Simulation summary

aqueous cleavage of the Ge-Si bond of Ge(OSiH3)2(SiH3)-SiH3 (a cluster model of SiGe under its native oxide) by water, 3 further explicit waters, in pure water, direct path with no adduct by r²SCAN-D4/SMD//B3LYP-D4 (remark: this method missed its lab check) => free energy of the pre-reaction complex with respect to the isolated reactants at 25 °C 18.7 kJ mol⁻¹, Gibbs free energy of the first transition state (Ge–O formation, Ge–Si cleavage and H transfer) relative to the separated reactants at 25 °C 149.2 kJ mol⁻¹, Gibbs free energy of the intermediate (bond cleaved, new group on the central atom) relative to the separated reactants at 25 °C 141.4 kJ mol⁻¹, free energy of the product complex with respect to the isolated reactants at 25 °C -5.1 kJ mol⁻¹
one Cl atom replacing one O atom in amorphous In-Ga-Zn oxide (In:Ga:Zn atomic ratio 1:3:6), at an O site originally bonded to Ga at 1.82 Å, Zn at 1.87 Å, Zn at 1.94 Å, Fermi level at the conduction band minimum, against ½Cl2 and ½O2 by HSE06 (remark: a learned potential made the glass; not checked against measurements; one site in one model; the ion has left its site, so it's more like an interstitial near a neutral vacancy) => energy of formation for charge state -1 2.34 eV
α-cristobalite SiO2(101) surface with 4.9 single silanol groups per nm², band of the O-H stretch of hydrogen-bonded OH bonded to Si (the higher in wavenumber of 2 such; one mode per cell) at the reacting site before the step O-Hf(C5H5)(NMe2)2* → O-HfH(C5H5)(NMe2)* + MeN=CH2 (earlier: HfCp(NMe2)3 binds at O-H and loses NMe2 as HNMe2), 1.6 nm² cell by PBEsol => mean bond distance of the stretching bonds 1.005 Å
cyclo[CCHCHCHCHCH]* + O* → cyclo[CCCHCHCHCH]* + OH* on Rh(211) by rev-vdW-DF2 => carbon-hydrogen distance in the activated complex (bond being broken) 1.41 Å, d(H–O) at the transition state for the incipient bond 1.29 Å, ν_imag of the transition state (magnitude, slab frozen) 1592 cm⁻¹, net atomic Bader charges summed over the adsorbate in the transition state -0.94 e, ZPE correction to the forward barrier -0.17 eV
(Li, P)-codoped w-AlN with Li on 12.5% and P on 12.5% of cation sites, stress-free, one quasi-random Al36Li6P6N48 cell by r²SCAN+rVV10 => (Z*11 + Z*22)/2 of N, mean, with axis 3 along c -2.51 e, mean c-axis Born effective charge of N -2.61 e
bare AlN(10-10) surface, surface Al atom (bonded to 3 N, and to O of the adsorbate; level with the adsorbate-free surface's top heavy atom; Al-N 1.84 to 1.89 Å, Al-adsorbate O 1.83 Å) beside reacted acetic acid (split into C2H3O2 (on Al) and H (on N)), coverage 1.08 per nm² by r²SCAN on r²SCAN+rVV10 geometries (remark: other products may be lower) => ground-state QTAIM charge of Al 2.43 e, Q_Bader of Al (final state, incl. core-hole charge) 2.77 e
bare amorphous InGaZnO4 substrate, surface In atom (bonded to 3 O, and to C of the adsorbate; 0.5 Å below the adsorbate-free surface's top heavy atom) beside reacted (3-dimethylaminopropyl)dimethylindium (split into C6H15InN (on O) and CH3 (on In)), coverage 0.86 per nm² by HSE06 ΔSCF on r²SCAN+rVV10 geometries (remark: its lab check passed, but had no case like this; one small patch, and a learned potential made the glass; other products may be lower) => In 3d5/2 CLS relative to the substrate component -0.50 eV
cation–anion co-doped tetragonal HfO2 (P42/nmc) with Al on 3.12% of cation sites and F on 1.56% of anion sites, stress-free, one quasi-random Hf31AlO63F cell by HSE06 on r²SCAN+rVV10 geometries (remark: not checked against measurements; the tetragonal cell is distorted, and is tetragonal only on average) => highest occupied state relative to that of the ferroelectric Pca2_1 phase (anion alignment) -0.06 eV, lowest unoccupied level relative to that of the polar Pca21 phase, aligned at the anions 0.05 eV
hydroxylated α-Al2O3(0001), with 15.3 bridging OH per nm², reaction O-AlMe2* + H2O → O-AlMe(OH)* + CH4 (co-reactant's ligand exchange; following O-H* + AlMe3 → O-AlMe2* + CH4; the grafted Al is bonded to one O and one OH of the surface), 1.37 nm² cell by HSE06-D3(BJ)//r²SCAN+rVV10 (remark: not checked against measurements) => binding energy before reaction (negative if bound) -0.67 eV, energy change on going from the separated reactants to the separated products -1.51 eV, energy change from the separated reactants to the separated products, at the energetically preferred site found -1.72 eV, energy of the adsorbed products relative to the separated reactants, before desorption -1.67 eV, desorption energy of the volatile product 0.17 eV
HfO2/SiO2/Si0.75Ge0.25(001) (channel strained to Si), Si atom (bonded to 1 O at 1.67 Å, 2 Si at 2.38 to 2.50 Å and 1 Ge at 2.46 Å; 1.3 Å from the defect's centre; 0.2 Å into the Si0.75Ge0.25 from the Si0.75Ge0.25/SiO2 interface at the channel's upper face) at an O vacancy (charge 0; at the Si0.75Ge0.25/SiO2 interface at the channel's upper face) in a stack by PBEsol ΔSCF on HSE06 geometries (remark: atoms' shifts narrowly missed their lab check; one small model of the interface; the alloy is an ordered stand-in; the frozen core made Si's shifts 12% too large in test molecules) => Si 2p XPS peak shift towards higher binding energy from the mean peak position inside defect-free Si0.75Ge0.25 1.16 eV, initial-state part of ΔEB(Si 2p) w.r.t. the mean EB of interior sites in Si0.75Ge0.25 with the defect absent 0.96 eV, screening contribution to the Si 2p core-level shift, referenced to the average inside the Si0.75Ge0.25 without the defect 0.20 eV
amorphous In-Ga-Zn oxide (In:Ga:Zn = 3:1:2), H atom (neighbours Zn at 1.78 Å (which has 4 O), In at 1.81 Å (5 O); nearest O at 2.22 and 2.45 Å) at interstitial H (charge -1; as H on metal; nearest metals Zn at 1.8 Å, In at 1.8 Å, Ga at 2.3 Å, Zn at 2.6 Å and In at 3.5 Å) by HSE06 on r²SCAN geometries (remark: such values missed their lab check, which had only other elements; a learned potential made the glass; usually not the lowest form at this charge) => nuclear quadrupole coupling constant C_Q of ²H 0.049 MHz, η (EFG) 0.78
isolated neutral Pb–Bi atom pair, lowest electronic state found, spin-unrestricted by scalar-relativistic r²SCAN => ⟨S^2⟩ at 1 Å separation 0.76, ⟨S^2⟩ at 1.1 Å separation 0.75, ⟨S^2⟩ at 1.2 Å separation 0.75, ⟨S^2⟩ at 1.3 Å separation 0.75, ⟨S^2⟩ at 1.4 Å separation 0.75, ⟨S^2⟩ at 1.5 Å separation 0.75
zinc-blende GeSi (F-43m, No. 216), Ni-on-Si substitution (Ni_Si) by r²SCAN (remark: this charge state isn't settled) => minimum Ni–Ge interatomic distance in charge state 0 2.26 Å, distance of the Ni atom from the lattice site, charge 0 0.18 Å, minimum Ni–Ge interatomic distance in charge state -2 2.23 Å, distance of the Ni atom from the lattice site, charge -2 0.05 Å
amorphous Ga2O3, O atom (bonded to 4 Ga at 1.93 to 2.06 Å), defect-free, quenched sample 4 by HSE06 on r²SCAN geometries (remark: such values missed their lab check; a learned potential made the glass; the sign means little, as η is near 1) => ¹⁷O quadrupolar coupling constant C_Q -1.88 MHz
free-standing (011) slab of polar orthorhombic (Pca21) HfO2 with 4 cation layers, polar axis c, bare by r²SCAN+rVV10 (remark: not checked against measurements; it may have no barrier to the lower form; only metastable; the k-mesh can miss a band edge) => ionization energy I at the face with positive polarization charge 5.76 eV, E_vac − E_VBM at the negative polar surface 6.44 eV, EA (positive polar face) 1.73 eV, χ (P⁻ surface) 2.41 eV, calculated energy band gap (counting any surface states) 4.0 eV
wurtzite ZnO(0001) with a bridging hydroxyl coverage of 5.6 OH/nm², reaction O-GaEt2* + H2O → O-GaEt(OH)* + C2H6 (co-reactant's ligand exchange; following O-H* + GaEt3 → O-GaEt2* + C2H6; the grafted Ga is bonded to one O and one OH of the surface), 1.08 nm² cell by r²SCAN+rVV10 (remark: the polar slab has an unscreened field; the saddle covers only a later part of the step) => change in activation energy on including ZPE, with the adsorbed state as the initial state -0.12 eV, difference in zero-point energy between the transition state and the separated reactants 0.02 eV
tetragonal MoSi2(112) slab with Si termination and a SiH3 adsorbate layer, 1.24 nm² cell by RPBE//rev-vdW-DF2 (remark: not checked against measurements; the surface itself rearranges) => average formation energy per adsorbate at a coverage of 8.1 nm⁻², relative to gas-phase SiH4 and H2 0.25 eV
one Rh atom on free-standing monolayer InSe with one Se vacancy in the upper face, where it lands from above by r²SCAN+rVV10 => net atomic charge of Rh from Bader analysis -0.42 e, Hirshfeld spin moment of Rh 0.78 μ_B, total spin moment M_tot 1 μ_B, nearest-neighbor Rh–In distance 2.58 Å
Si(100)-(2×1):H (one H on each dimer atom) after adsorbing 2.5 HF per nm², reaction HF(g) → HF(surface, split or whole), 1.18 nm² cell by RPBE//r²SCAN+rVV10 (remark: r2SCAN+rVV10 missed its lab check on metals; a rebuilt layer, which a real surface needn't reach) => average reaction energy from zero to this coverage -0.81 eV, mean ΔE_rxn from 1.7 nm⁻² up to this coverage -0.66 eV
ullmannite NiSbS, r2SCAN structure by r²SCAN + SOC + Boltzmann transport with a constant mean free path (remark: the same calculation in r2SCAN missed its lab check; the mean Hall coefficient's sign depends on the scattering that is assumed; may not be converged) => ordinary Hall effect (OHE) coefficient at 295 K (weak field, negative for electrons) 4.29 ×10⁻¹⁰ m³/C
Mn5Si3-type Ti5Si3, (10-10) top surface, current along [0001], single crystal with fully diffuse surfaces by r²SCAN + a Boltzmann size-effect model (remark: not checked against measurements; its bulk resistivity comes from a calculation that missed its lab check) => 295 K resistivity of a 5 nm-thick film 37.1 μΩ-cm, 295 K resistivity of a 10 nm-thick film 33.7 μΩ-cm, 295 K resistivity of a 20 nm-thick film 32.0 μΩ-cm
RhAl (Pm-3m, No. 221), freestanding (110) thin film (t = 2.95 nm), 14 atomic layers, 300 K, current along [001] by PBEsol + non-self-consistent spin-orbit coupling on rescaled r²SCAN geometries (remark: not checked against measurements) => width-normalized ballistic conductance at ΔEF = -0.2 eV 17.4 G₀/nm, width-normalized ballistic conductance at ΔEF = -0.1 eV 18.1 G₀/nm, width-normalized ballistic conductance at ΔEF = +0.1 eV 19.8 G₀/nm, width-normalized ballistic conductance at ΔEF = +0.2 eV 21.7 G₀/nm
Ta substituting for Ru at the Σ3 (112)[1-10] symmetric tilt grain boundary in CsCl-type RuAl, one solute atom per 0.87 nm² by RPBE (remark: not checked against measurements) => solute-induced change in the work of separation per solute atom in the Rice-Wang model, lowest-energy site on either fracture surface (negative = embrittling) -0.98 eV
amorphous In-Ga-Zn-O (In:Ga:Zn = 2:2:1), O atom (of those within 4 Å) whose 1s level changes most at interstitial H (charge -1) by r²SCAN (remark: such values missed their lab check; a learned potential made the glass; some sites aren't minima in HSE06; some sites include a lasting rearrangement of the glass; most sites probably have a lower form) => absolute value of C_Q(¹⁷O), averaged over the 3 sites with 3 In + 1 Ga coordination 1.97 MHz, size of the quadrupole coupling C_Q of ¹⁷O (mean over the 3 sites where it's bonded to 4 In) 2.61 MHz, absolute value of C_Q(¹⁷O), averaged over the 3 sites with 1 In + 2 Ga coordination 4.97 MHz, size of the quadrupole coupling C_Q of ¹⁷O (mean over the 4 sites where it's bonded to 1 In, 1 Ga and 1 Zn) 4.52 MHz
surface reaction Mo(NH2)F2(ads) → Mo(HF)(NH)F(ads) on Mo/N-terminated β-Mo2N(001) by rev-vdW-DF2 (remark: this method puts whole depositions too far uphill) => reaction energy E_rxn, non-interacting separate adsorbates 1.33 eV
single Ir atom on unsupported monolayer hexagonal BN with one B vacancy at 4% equibiaxial tensile strain, where it lands, in a periodic sheet of 71 atoms by r²SCAN+rVV10 => ε_HOMO relative to E_vac on the atom's side -5.19 eV, E_LUMO vs. vacuum level on the side with the atom -2.88 eV
Mo(110) with a terrace Cl density of 5.4 per nm², etch step *MoCl3 + *Cl → MoCl4(g) (the Mo is an adatom, and takes Cl from the terrace), 1.12 nm² cell by r²SCAN+rVV10 (remark: not checked against measurements; the open-shell product is less sure) => overall reaction energy to the desorbed products 4.71 eV, E_des of the product from its lowest-energy adsorbed state found 5.49 eV
gaseous GaMe(NH3), name: ammine(methyl)gallium by ωB97X-D3(BJ) => Ga–C distance 2.056 Å, Ga–N distance 2.510 Å, θ(C–Ga–N) 84 °
sulfur-doped InP (F-43m) with a dopant concentration of 3.1×10²⁰ atoms/cm³ (1.56% of the phosphorus replaced), periodic array of neutral dopants, at the undoped r2SCAN+rVV10 lattice, no spin-orbit coupling by TASK on r²SCAN geometries (remark: not checked against measurements) => calculated undoped host band gap 1.814 eV
HfSiO4 (I41/amd, No. 141), P at an interstitial site (P_i) by G₀W₀@r²SCAN + r²SCAN relaxation energies (remark: a lower state may be missing; a charge may not be stable; an unsure finite-size correction; the carriers may be the host's own; the host's gap may be too narrow; not converged with the cell's size; not checked against measurements) => (3-/5-) level relative to the valence band maximum 7.69 eV
Si-rich a-SiN:H (13% H) containing one added Mo atom, charge +2, Fermi level at mid-gap, mean over cells' lowest sites by r²SCAN+rVV10 on r²SCAN geometries (remark: not checked against measurements; the glass is a bond-switching model) => incorporation energy with respect to bulk Mo 3.65 eV, incorporation energy relative to an isolated Mo atom -2.34 eV
YAl3N4 (Cm, No. 8), La-on-Y substitution (La_Y), an ordered alloy by DD-RSH-CAM (remark: a charge may not be stable; the carriers may be the host's own) => upper limit of the stable charge-state range 2 e